We ran r2SCAN on a neutral He interstitial defect in Ta$_4$CoSi (P4/mcc) (24-atom host supercell) and found that its density of states within about 0.4 eV of the Fermi energy is 0.645 states/eV per atom.
We ran HSE06 on a neutral vacancy on the Ti sublattice (next to 6 N) in Ti$_4$NbCN$_4$ (R$\bar{3}$m) (40-atom host supercell) and found that its density of states within about 0.4 eV of the Fermi energy is 0.256 states/eV per atom.
When ordered ZrSi$_{0.25}$Ge$_{1.75}$ (Cm) is calculated with r2SCAN+SOC, the density of states within about 0.4 eV of the Fermi energy is 0.292 states/eV per atom and the excess enthalpy over a mechanical mixture of Cmcm ZrSi$_2$ and Cmcm ZrGe$_2$ is 5.874 meV per atom.
We ran SOGGA11 on a neutral Pt vacancy (site 6 of 8) in Fe5Co3Pt8 (Pm) (32-atom cell) and found that its density of states within about 0.4 eV of the Fermi energy is 0.991 states/eV per atom, its near-E$_F$ spin polarization is -45.33 %, its total spin magnetic moment of the cell is 45.27 Bohr magnetons and its maximum site-projected spin moment is 2.952 Bohr magnetons.
We ran r2SCAN+SOC on substitutional Sn on the Ge site (4-fold site) in La$_2$AgZn$_4$Ge$_3$ (C222) (sublattice concentration 1/9) and found that its density of states within about 0.4 eV of the Fermi energy is 0.256 states/eV per atom.
We ran r2SCAN on W$_3$Pt (Pm$\bar{3}$n) and found that its density of states within about 0.4 eV of the Fermi energy is 0.858 states/eV per atom.
We ran r2SCAN on a neutral B-on-Al antisite in Mg3AlB8 (P6/mmm) (48-atom cell) and found that its density of states within about 0.4 eV of the Fermi energy is 0.188 states/eV per atom.
We ran LDA on a neutral vacancy on the Pd sublattice (13-fold site) in Pd$_3$Ag$_2$Al (C2/m) (36-atom host supercell) and found that its density of states within about 0.4 eV of the Fermi energy is 0.278 states/eV per atom.
When NbRu (P4/mmm) is calculated with r2SCAN, the density of states within about 0.4 eV of the Fermi energy is 1.069 states/eV per atom.
We ran optPBE-vdW on ZrRh (Cmcm) and found that its density of states within about 0.4 eV of the Fermi energy is 0.612 states/eV per atom.
We ran LDA on neutral antisite Al on the Mo sublattice (next to 9 Al and 3 Pt) in Mo$_2$PtAl$_9$ (R3) (48-atom host supercell) (remark: doubtful: the average over energy may be far from the value at the Fermi level itself, and can even change the other way) and found that its density of states within about 0.4 eV of the Fermi energy is 0.336 states/eV per atom.
We ran PBEsol on Zn substituting for In in AgInSe2 (R-3m) (1 in 7) and found that its density of states within about 0.4 eV of the Fermi energy is 0.401 states/eV per atom.
When Au$_4$Ag$_2$Cd$_2$Sn (C2/m) is calculated with r2SCAN+SOC, the density of states within about 0.4 eV of the Fermi energy is 0.293 states/eV per atom.
We ran r2SCAN on a neutral Pt vacancy in Co2Pt (Pnma) (24-atom cell) and found that its density of states within about 0.4 eV of the Fermi energy is 0.814 states/eV per atom, its near-E$_F$ spin polarization is -69.11 %, its total spin magnetic moment of the cell is 34.05 Bohr magnetons and its maximum site-projected spin moment is 2.159 Bohr magnetons.
When substitutional Cl on the Se site in Sc$_5$PSe$_4$ (I4/m) (sublattice concentration 1/12) is calculated with HISS, the density of states within about 0.4 eV of the Fermi energy is 0.306 states/eV per atom.
We ran PBEsol on Sc$_2$Cu$_6$Ge (C2/m) and found that its density of states within about 0.4 eV of the Fermi energy is 0.542 states/eV per atom.
When Fe$_5$Ni$_3$ (Cmmm) is calculated with r2SCAN (remark: doubtful: it relaxed to a cell whose proportions differ from the given one's by over 8%), the density of states within about 0.4 eV of the Fermi energy is 0.683 states/eV per atom, the near-E$_F$ spin polarization is -59.88 % and the maximum site-projected spin moment is 2.965 Bohr magnetons.
We ran MS-B86bl on V$_3$Te (Pm$\bar{3}$n) and found that its density of states within about 0.4 eV of the Fermi energy is 0.623 states/eV per atom.
When Nb$_2$Rh$_5$Pt$_5$ (C2/m) is calculated with HISS, the density of states within about 0.4 eV of the Fermi energy is 0.547 states/eV per atom.
When substitutional Sn on the Al site (next to 3 Ag and 9 Al) in AgCu$_3$Al$_3$ (R3m) (16.7% Sn doping) is calculated with PBEsol, the density of states within about 0.4 eV of the Fermi energy is 0.322 states/eV per atom.
When neutral antisite Pd on the S sublattice (next to 1 Ag and 3 V) in V$_2$PdAgS$_4$ (P$\bar{3}$m1) (32-atom host supercell) is calculated with v2-sregTM, the density of states within about 0.4 eV of the Fermi energy is 0.443 states/eV per atom.
When substitutional Ag on the Pt site (12-fold site) in Pt$_5$InGe (P4/mmm) (sublattice concentration 1/20) is calculated with HISS, the density of states within about 0.4 eV of the Fermi energy is 0.244 states/eV per atom.
We ran r2SCAN+D3(BJ)+SOC on substitutional Ca on the Y site in YCu$_2$Al$_3$ (P6/mmm) (sublattice concentration 1/6) and found that its density of states within about 0.4 eV of the Fermi energy is 0.245 states/eV per atom.
When a neutral vacancy on the Nb sublattice in Nb$_3$N$_2$ (R$\bar{3}$c) (40-atom host supercell) is calculated with optB88-vdW, the density of states within about 0.4 eV of the Fermi energy is 0.401 states/eV per atom.